{"compound": "reaction SiF3(CH(SiH3)2) + H2O → SiF3(OH) + SiH3(CH2SiH3) in aqueous solution", "system": "in pure water, 1 M undissociated molecules, continuum solvation only", "method": "LC-ωPBE-D3(BJ)/SMD//B3LYP-D4", "remark": "checked against only a few measurements", "reaction Gibbs energy ΔrG at 25 °C [kJ mol⁻¹]": -75.1}
{"compound": "reaction in water from reactants H3PO4 and Ga(OH)2(NH2)(H2O) to products NH3 and P(O)(OH)2(OGa(OH)2(H2O))", "system": "in pure water, 1 M undissociated molecules, continuum solvation only", "method": "PBE0-D3(BJ)/SMD//B3LYP-D4", "remark": "checked against only a few measurements", "reaction Gibbs energy ΔrG at 25 °C [kJ mol⁻¹]": 4.2}
{"compound": "H2O + SiCl2(OH)2 → HCl + SiCl(OH)3 (in water)", "system": "in pure water, 1 M undissociated molecules, continuum solvation only", "method": "LC-ωPBE-D3(BJ)/SMD//B3LYP-D4", "remark": "checked against only a few measurements", "reaction Gibbs energy ΔrG at 25 °C [kJ mol⁻¹]": -15.7}
{"compound": "aqueous reaction H3PO4 + H6O5Si3 (SMILES O[Si]1(O)O[SiH2]O[SiH2]O1) → Si(OH)2(OP(O)(OH)2)(OSiH2OSiH2OH)", "system": "in pure water, 1 M undissociated molecules, continuum solvation only", "method": "DLPNO-CCSD(T)/CBS//B3LYP-D4 plus ωB97M-V/SMD solvation", "remark": "checked against only a few measurements", "reaction Gibbs energy ΔrG at 25 °C [kJ mol⁻¹]": 16.1}